Relaxed structures from a DFT study of Br in place of one Ni atom 4.3 Å below the Al-terminated NiAl(100) surface

They can include metastable forms, forms that only their symmetry keeps from distorting, and reference structures, such as a clean host or a free molecule. Many lattices were held, and may come from another functional. Learned potentials proposed many of the starting structures, and made any amorphous part.

A slab (40 Al, 1 Br and 31 Ni atoms), relaxed in rev-vdW-DF2 with the first 24 atoms held:
72
Lattice="8.1419 0 0 0 8.1419 0 0 0 25" pbc="T T F"
Al 2.035 0 5.5
Al 6.106 0 5.5
Al 0 2.035 5.5
Al 4.071 2.035 5.5
Al 2.035 4.071 5.5
Al 6.106 4.071 5.5
Al 0 6.106 5.5
Al 4.071 6.106 5.5
Ni 0 0 6.939
Ni 4.071 0 6.939
Ni 2.035 2.035 6.939
Ni 6.106 2.035 6.939
Ni 0 4.071 6.939
Ni 4.071 4.071 6.939
Ni 2.035 6.106 6.939
Ni 6.106 6.106 6.939
Al 2.035 0 8.379
Al 6.106 0 8.379
Al 0 2.035 8.379
Al 4.071 2.035 8.379
Al 2.035 4.071 8.379
Al 6.106 4.071 8.379
Al 0 6.106 8.379
Al 4.071 6.106 8.379
Ni 2.04 2.033 9.834
Ni 6.105 2.034 9.844
Ni 0.002 4.073 9.84
Ni 4.069 4.071 9.823
Ni 2.038 6.109 9.835
Ni 6.104 6.111 9.834
Ni 0 8.14 9.823
Ni 4.068 8.139 9.843
Al 6.104 0.002 11.269
Al 0.005 2.027 11.251
Al 4.073 2.033 11.268
Al 2.043 4.074 11.255
Al 6.098 4.076 11.251
Al 0.003 6.114 11.255
Al 4.067 6.105 11.268
Al 2.034 8.138 11.268
Ni 8.138 0 12.677
Ni 2.027 2.047 12.683
Ni 6.129 2.058 12.683
Ni 4.07 4.067 12.678
Ni 8.141 4.07 12.653
Ni 2.018 6.089 12.723
Ni 6.118 6.098 12.682
Ni 4.067 8.138 12.705
Al 2.013 0.01 14.118
Al 6.125 0 14.127
Al 0.02 2.05 14.139
Al 4.071 2.054 14.127
Al 2.018 4.049 14.141
Al 6.122 4.091 14.139
Al 4.081 6.084 14.118
Al 8.12 6.09 14.141
Ni 6.121 2.05 15.538
Ni 2.052 6.122 15.567
Ni 4.05 8.121 15.579
Ni 2.063 1.996 15.679
Ni 4.06 4.088 15.744
Ni 6.067 6.134 15.679
Ni 0.017 8.13 15.745
Al 8.129 2.142 16.899
Al 1.905 4.069 16.88
Al 6.213 4.057 16.899
Al 8.141 5.974 16.879
Al 6.091 0.057 16.966
Al 4.128 2.02 16.966
Al 4.042 6.125 17.006
Al 2.055 8.112 17.006
Br 2.984 7.054 19.167

A slab (40 Al, 1 Br and 31 Ni atoms), relaxed in rev-vdW-DF2 with the first 24 atoms held:
72
Lattice="8.1419 0 0 0 8.1419 0 0 0 25" pbc="T T F"
Al 2.035 0 5.5
Al 6.106 0 5.5
Al 0 2.035 5.5
Al 4.071 2.035 5.5
Al 2.035 4.071 5.5
Al 6.106 4.071 5.5
Al 0 6.106 5.5
Al 4.071 6.106 5.5
Ni 0 0 6.939
Ni 4.071 0 6.939
Ni 2.035 2.035 6.939
Ni 6.106 2.035 6.939
Ni 0 4.071 6.939
Ni 4.071 4.071 6.939
Ni 2.035 6.106 6.939
Ni 6.106 6.106 6.939
Al 2.035 0 8.379
Al 6.106 0 8.379
Al 0 2.035 8.379
Al 4.071 2.035 8.379
Al 2.035 4.071 8.379
Al 6.106 4.071 8.379
Al 0 6.106 8.379
Al 4.071 6.106 8.379
Ni 0.003 0.001 9.824
Ni 2.037 2.034 9.836
Ni 6.106 2.038 9.834
Ni 0.002 4.069 9.834
Ni 4.07 4.069 9.822
Ni 2.033 6.107 9.835
Ni 6.104 6.11 9.845
Ni 4.07 0.002 9.853
Al 2.033 0.003 11.269
Al 6.112 0.009 11.263
Al 0.005 2.033 11.255
Al 4.068 2.039 11.27
Al 2.039 4.066 11.254
Al 6.103 4.074 11.253
Al 4.063 6.101 11.263
Al 8.14 6.11 11.253
Ni 0.005 0.004 12.676
Ni 2.017 2.055 12.726
Ni 6.128 2.062 12.686
Ni 0.004 4.068 12.68
Ni 4.068 4.067 12.675
Ni 2.011 6.085 12.686
Ni 6.114 6.1 12.676
Ni 4.073 8.14 12.665
Al 6.135 0.023 14.113
Al 4.086 2.054 14.124
Al 6.112 4.075 14.137
Al 4.051 6.079 14.113
Al 8.14 6.103 14.138
Al 2.018 8.127 14.124
Al 8.133 2.05 14.16
Al 2.022 4.081 14.161
Ni 6.067 6.15 15.539
Ni 4.091 8.123 15.494
Ni 2.035 2.036 15.601
Ni 6.113 2.023 15.677
Ni 2.054 6.101 15.677
Ni 8.141 8.137 15.75
Ni 4.083 4.072 15.756
Al 6.244 4.108 16.873
Al 8.112 5.977 16.874
Al 2.095 0.005 16.961
Al 4.068 1.977 16.964
Al 0.019 2.104 16.958
Al 1.974 4.053 16.959
Al 4.099 6.146 17.004
Al 6.07 8.118 17.005
Br 1.057 3.021 19.162

A slab (40 Al, 1 Br and 31 Ni atoms), relaxed in rev-vdW-DF2 with the first 24 atoms held:
72
Lattice="8.1419 0 0 0 8.1419 0 0 0 25" pbc="T T F"
Al 2.035 0 5.5
Al 6.106 0 5.5
Al 0 2.035 5.5
Al 4.071 2.035 5.5
Al 2.035 4.071 5.5
Al 6.106 4.071 5.5
Al 0 6.106 5.5
Al 4.071 6.106 5.5
Ni 0 0 6.939
Ni 4.071 0 6.939
Ni 2.035 2.035 6.939
Ni 6.106 2.035 6.939
Ni 0 4.071 6.939
Ni 4.071 4.071 6.939
Ni 2.035 6.106 6.939
Ni 6.106 6.106 6.939
Al 2.035 0 8.379
Al 6.106 0 8.379
Al 0 2.035 8.379
Al 4.071 2.035 8.379
Al 2.035 4.071 8.379
Al 6.106 4.071 8.379
Al 0 6.106 8.379
Al 4.071 6.106 8.379
Ni 0 0 9.807
Ni 4.071 0 9.803
Ni 0 4.071 9.803
Ni 2.022 2.022 9.876
Ni 6.12 2.022 9.876
Ni 4.071 4.071 9.851
Ni 2.022 6.12 9.876
Ni 6.12 6.12 9.876
Al 2.107 0 11.236
Al 6.034 0 11.235
Al 0 2.108 11.235
Al 0 6.035 11.235
Al 4.071 2.044 11.288
Al 2.045 4.071 11.288
Al 6.097 4.071 11.288
Al 4.071 6.097 11.288
Ni 4.071 0 12.7
Ni 0 4.071 12.7
Ni 4.071 4.071 12.746
Ni 2.098 2.098 12.772
Ni 6.045 2.097 12.772
Ni 2.098 6.045 12.772
Ni 6.044 6.044 12.772
Br 8.14 0.001 13.031
Al 4.072 2.059 14.263
Al 2.06 4.072 14.263
Al 6.083 4.07 14.262
Al 4.071 6.082 14.263
Al 2.291 0.001 14.378
Al 0.002 2.293 14.379
Al 0 5.851 14.379
Al 5.85 8.14 14.379
Ni 0 0.001 15.645
Ni 2.024 2.023 15.733
Ni 6.122 2.02 15.731
Ni 4.072 4.07 15.734
Ni 2.021 6.121 15.733
Ni 6.119 6.118 15.734
Ni 0.002 4.072 16.087
Ni 4.07 8.141 16.087
Al 1.952 0.001 17.194
Al 6.189 -0.001 17.193
Al 0.001 1.953 17.194
Al 4.073 2.086 17.17
Al 2.088 4.072 17.171
Al 6.056 4.069 17.169
Al 4.071 6.054 17.17
Al 0 6.19 17.194
